compound & space group & case & observed & method & remark & result \\
\hline
CCHC adsorbed on Al-terminated Al3Ti(110) & - & - & - & RPBE//rev-vdW-DF2 & the same calculation in rev-vdW-DF2 missed its lab check & formation energy (against CH4(g) and H2(g)) 5.06 eV \\
(111) surface of germanium with every outermost atom terminated by a single hydrogen atom & - & etch step (*Ge)GeF3 + HF(g) → *GeH + GeF4(g) (HF breaking the last Ge-Ge back bond; once the site has reacted with 2 HF), 1.25 nm² cell & - & RPBE//r2SCAN+rVV10 & not checked against measurements & adsorption energy before reaction (negative if bound) -0.13 eV; reaction energy (from the separated reactants to the separated products, at the best site found) -0.22 eV \\
baddeleyite (ZrO$_{2}$) & - & zirconium–oxygen divacancy (VZr–VO), charge -1, spin 1/2, on the O site with 3 Zr at a mean 2.09 Å, about C1 symmetry, nucleus: Zr with 7 O at 2.02 to 2.29 Å, 2.15 Å from the atom with the most spin & - & DD-PBE0 on HSE06 geometries & this charge is never the stable one; the isotropic part lacks core polarization & axial ⁹¹Zr hyperfine coupling b (A∥ = a + 2b) 0.78 MHz \\
gas-phase dissociation AlCl2(OiPr)⁻ → AlCl(OiPr) + Cl⁻ & - & - & - & ωB97M-V//ωB97X-D3(BJ) & not checked against measurements & dissociation energy at 0 K 2.36 eV \\
wurtzite ZnO doped with 66.7% Mg on the cation sites & - & (0001) film at +1% biaxial strain, one quasi-random Mg32Zn16O48 cell, lowest unconstrained path found for polarization reversal in 48 formula units & - & HSE06 on r2SCAN+rVV10 geometries & - & calculated band gap (at the transition state) 4.1 eV \\
dissociative electron attachment to gas-phase CoOCl yielding CoO⁻ + Cl & - & - & - & ωB97M-V//ωB97X-D3(BJ) & not checked against measurements; a ground state's spin is unsure & thermochemical threshold energy at 0 K 2.44 eV \\
gaseous Mo(O2CH) & - & name: (formato)molybdenum & - & binary-encounter-Bethe (BEB) theory on Hartree-Fock orbitals with an ωB97M-V threshold & not checked against measurements; Hartree-Fock's electronic state may differ from DFT's & electron-impact ionization rate coefficient (Maxwellian electrons, kT = 2 eV) 5.1e-16 m³/s; electron-impact ionization rate coefficient (Maxwellian electrons, kT = 3 eV) 3e-15 m³/s; electron-impact ionization rate coefficient (Maxwellian electrons, kT = 5 eV) 1.6e-14 m³/s; electron-impact ionization rate coefficient (Maxwellian electrons, kT = 10 eV) 7.1e-14 m³/s \\
CH$_{3}$N(CH$_{2}$)NH$_{2}$ adsorbed on the Ru (0001) facet & - & - & - & optB88-vdW//rev-vdW-DF2 & the same calculation in rev-vdW-DF2 missed its lab check & formation energy (against CH4(g), NH3(g) and H2(g)) 1.74 eV \\
polar orthorhombic (Pca21) Hf0.5Zr0.5O2 with Sn on 6.25% of the cation sites & - & (001) film at -2% biaxial strain, one quasi-random Hf15Zr15Sn2O64 cell & - & r2SCAN+rVV10 & not checked against measurements & mean static permittivity (at fixed strain) 21.0; static permittivity normal to the film (at fixed strain) 22.9; mean optical permittivity 4.89; static permittivity along the long axis a (at fixed strain) 18.5; static permittivity along b (at fixed strain) 21.8; static permittivity along the polar axis c (at fixed strain) 22.9 \\
bare Mo(110) versus amorphous Si3N4 with 4.3 NH2 and 4.3 NH per nm² & - & initial uptake of bis(tert-butylimido)bis(dimethylamido)molybdenum after the inhibitor butanal (100 Pa; a full layer wherever it stays), precursor at 10 Pa & - & transition-state theory on rev-vdW-DF2//r2SCAN+rVV10 (no better than guessing on published processes) & this method missed its lab check on sticking probabilities; first steps on ideal surfaces, not a film's selectivity; one patch of a glass that a learned potential made; the slab has a lower form; this approach missed its lab check on selectivity; uptake on Mo(110) may be too low & log10 of the uptake rate on Mo(110) over that on Si3N4 (150 °C) -60.3; log10 of the uptake rate on Mo(110) over that on Si3N4 (250 °C) -49.2; log10 of the uptake rate on Mo(110) over that on Si3N4 (350 °C) -41.7 \\
gaseous TaI2 & - & name: tantalum diiodide & - & PBE0-D3(BJ)//ωB97X-D3(BJ) & not checked against measurements; a ground state's spin is unsure & vertical ionization energy 7.55 eV; adiabatic ionization energy 7.33 eV; adiabatic electron affinity 1.65 eV \\
hydroxylated α-quartz SiO$_{2}$(0001) (9.7 geminal silanols/nm²) & - & etch step (*O)SiF3 + CF4(g) → *OCF3 + SiF4(g) (CF4 breaking the last Si-O back bond; once the site has reacted with 1 HF), 1.44 nm² cell & - & r2SCAN+rVV10 & - & highest occupied level of the slab (before the step, relative to vacuum) -8.18 eV; lowest unoccupied level of the slab (before the step, relative to vacuum) -1.93 eV; highest occupied level of the slab (after the step, with any gaseous product gone, relative to vacuum) -8.04 eV; lowest unoccupied level of the slab (after the step, with any gaseous product gone, relative to vacuum) -1.77 eV \\
4H-SiC & - & substitutional iodine on the carbon site (IC), 4H polytype, hexagonal (h) C site, charge +3 & - & r2SCAN meta-GGA & - & displacement of I from the lattice site 0.03 Å \\
Zn-Zr co-doped wurtzite AlN with 12.5% Zn and 12.5% Zr on the cation sites & - & stress-free, one quasi-random Al36Zn6Zr6N48 cell & - & HSE06 on r2SCAN+rVV10 geometries & this method missed its lab check & calculated band gap (counting any defect levels) 2.9 eV \\
amorphous InGaZnO4 (cooled at 3 K/ps) & - & O atom (bonded to 4 In and 1 Zn; 2.74 Å from the defect) at an O vacancy holding one H (charge -1; as H on metal; the missing O was bonded to 2 In and 1 Ga; nearest metals Ga at 1.5 Å, In at 1.8 Å, In at 2.3 Å, Zn at 3.1 Å and Zn at 3.2 Å) & - & HSE06 on r2SCAN geometries & such values missed their lab check; a learned potential made the glass; it may ionize in a larger cell; metals trap two of the electrons, and in HSE06 such forms are almost never as stable as charge +1 & quadrupole coupling C_Q of ¹⁷O 2.85 MHz \\
baddeleyite-type HfO$_{2}$ & - & oxygen–hafnium divacancy (VO–VHf), charge -1, spin 1/2, on the O site with 3 Hf at a mean 2.08 Å, about C1 symmetry, nucleus: O with 2 Hf at 1.93 to 1.98 Å, 2.79 Å from the atom with the most spin & - & r2SCAN on HSE06 geometries & this charge is never the stable one; in a test radical the isotropic part was over 25% off the all-electron value & isotropic ¹⁷O hyperfine coupling a -14.1 MHz; axial ¹⁷O hyperfine coupling b (A∥ = a + 2b) -8.09 MHz \\
hexagonal YZn$_{5}$ & P6/mmm & r2SCAN structure & - & DFT (PBEsol) & - & product ρλ of resistivity and mean free path (constant mean free path, along a) 14.7 ×10⁻¹⁶ Ω m²; product ρλ of resistivity and mean free path (constant mean free path, along c) 12.8 ×10⁻¹⁶ Ω m²; product ρλ of resistivity and mean free path (constant mean free path, from the conductivity's mean over directions) 14.0 ×10⁻¹⁶ Ω m² \\
gas-phase reaction AlH3(py) → AlH3 + pyridine & - & py: pyridine & - & PBE0-D3(BJ) & this method missed its lab check & bond dissociation enthalpy at 298 K 128.9 kJ/mol; reaction entropy at 298 K and 1 bar 125 J/(mol K) \\
gas-phase reaction [Zn(SiH3)2]2 → 2 Zn(SiH3)2 & - & - & - & ωB97M(2)//PBE0-D3(BJ) & not checked against measurements & dissociation enthalpy at 298 K 30.5 kJ/mol \\
cubic Mo$_{3}$Si & Pm-3n & isolated [111] wire in vacuum, 0.42 nm in diameter,, 8 atoms per repeat, as Mo6Si2 & undoped Mo3Si (Pm-3n): band gap = 0 eV (a metal, no gap) & PBEsol + non-self-consistent spin-orbit coupling on rescaled r2SCAN geometries & partly reconstructed from the ideal cut & calculated band gap 0.49 eV \\
one Ag atom on a free-standing 1H-MoS$_{2}$ sheet missing one complete MoS_6 trigonal prism & - & - & - & r2SCAN+rVV10 & not checked against measurements; the empty opening is metastable; the atom falls into the opening, which then holds it; leaving the opening costs more & barrier to pass through the sheet from where it lands 0.00 eV \\
aqueous Si-N scission of Si(OH)$_{3}$-NHSiH$_{3}$ (SiN cluster model) by 2 HF & - & 3 further explicit waters, etchant at 1 mol/L, its parts already together, associative path & - & r2SCAN-D4/SMD//B3LYP-D4 & this method missed its lab check & Gibbs energy of the reactant complex relative to the separated reactants (25 °C) 13.9 kJ/mol; Gibbs energy of the first transition state relative to the separated reactants (Si-F forms and H transfer, 25 °C) 28.4 kJ/mol; Gibbs energy of the intermediate relative to the separated reactants (adduct, 25 °C) -11.4 kJ/mol; Gibbs energy of the second transition state relative to the separated reactants (Si-N breaks, 25 °C) -6.3 kJ/mol; Gibbs energy of the product complex relative to the separated reactants (25 °C) -59.9 kJ/mol \\
the reactant complex of the gas-phase ligand exchange RhCp(CO)2 + Al(CH3)3 → Rh(CH3)(CO)2 + Al(CH3)2Cp & - & singlet & - & r2SCAN-D4//ωB97X-D3(BJ) & not checked against measurements & enthalpy at 298 K relative to the separated reactants -51.1 kJ/mol \\
amorphous In-Ga-Zn oxide (In:Ga:Zn = 1:1:2) & - & O atom (bonded to 1 Ga and 3 Zn; 3.98 Å from the defect) at an O vacancy holding one H (charge -1; as H on metal; the missing O was bonded to 1 Ga and 2 Zn; nearest metals Ga at 1.8 Å, Zn at 2.0 Å, Zn at 2.6 Å, Zn at 3.2 Å and Zn at 3.7 Å) & - & HSE06 on r2SCAN geometries & such values missed their lab check; a learned potential made the glass; it may ionize in a larger cell; metals trap two of the electrons, and in HSE06 such forms are almost never as stable as charge +1; includes a lasting rearrangement of the glass & quadrupole coupling C_Q of ¹⁷O -3.39 MHz \\
diamond cubic Si & Fd-3m & Zn on Si's site next to interstitial H, net spin 1 μB at charge 0 and 0 μB at charge -1 & - & HISS & this method missed its lab check & transition level above valence band (0/-1) 0.41 eV; transition level below conduction band (0/-1) 1.02 eV \\
free-standing Hf$_{0.5}$Zr$_{0.5}$O$_{2}$ slab (parent phase: monoclinic P21/c, orientation: (-101), cation layers: 8) & - & Hf and Zr in alternate planes, with 5 H2O taken up on each face per 35 Å² cell & - & one-shot HSE06 on r2SCAN+rVV10 orbitals and geometries & not checked against measurements; some molecules are loosely bound and turn easily; sensitive to the arrangement of H; the k-mesh can miss a band edge & ionisation energy (mean of both faces) 7.03 eV; electron affinity (mean of both faces) 1.48 eV; calculated band gap (counting any surface states) 5.6 eV \\
gas-phase dissociative electron attachment e⁻ + InCl2(NMe2) → InCl(NMe2)⁻ + Cl & - & - & - & CCSD(T)//ωB97X-D3(BJ) & not checked against measurements & thermochemical threshold energy at 0 K 1.14 eV \\
wurtzite BeO & P6$_{3}$mc & magnesium in an interstitial position (Mg$_{i}$) & - & r2SCAN with HSE06 band edges & the carriers may be the host's own; a lower state may be missing; the guest may have taken a host atom's site; the host's gap may be too narrow; the carriers probably lie mostly on the host's atoms & transition level above valence band (+2/0) 6.67 eV; transition level below conduction band (+2/0) 2.90 eV \\
aqueous-phase oxidation of GeH$_{3}$-SiH$_{3}$ (a model cluster for SiGe) with H$_{2}$O$_{2}$ at the Ge-Si bond & - & 3 further explicit waters, etchant at 1 mol/L, an alternative to the lowest path found, one-step oxidation & - & PBE0-D3(BJ)/SMD//B3LYP-D4 & this method missed its lab check; ωB97M-V's barriers for Ge and SiGe are far above those from measured etch rates & Gibbs energy barrier at 25 °C (largest rise from the reactants or any minimum reached first) 120.1 kJ/mol \\
a 5-atom Co cluster on graphene & - & lowest form found, unreacted with the surface & - & rev-vdW-DF2 & the same calculation in r2SCAN+rVV10 missed its lab check & binding energy per atom against isolated adatoms (positive if bound) 1.55 eV; energy to detach one atom as an isolated adatom 1.87 eV; energy per atom relative to the bulk metal 2.46 eV; binding energy per atom against free atoms (positive if bound) 2.71 eV; energy to split into adsorbed clusters of 3 and 2 atoms 2.26 eV \\
interstitial H near the interface of amorphous Al2O3 on amorphous InGaZn4O7 & - & 1.5 Å into the amorphous Al2O3 from interface 2, bonded to 1 O at charge +1, bonded to 2 Al at charge -1 & - & r2SCAN meta-GGA & one site in one model; a metastable level in HSE06; the same calculation in HSE06 missed its lab check & transition level above valence band of amorphous InGaZn4O7 (0/-1) 0.67 eV \\
CH$_{3}$O bound to the silicon-terminated (10-11) face of hexagonal-phase MoSi$_{2}$ & - & - & - & rev-vdW-DF2 & - & net Bader charge on the adsorbate -0.79 e; work function change on adsorption (one adsorbate per 1.07 nm²) -0.57 eV; highest harmonic wavenumber of the adsorbate 3016 cm-1 \\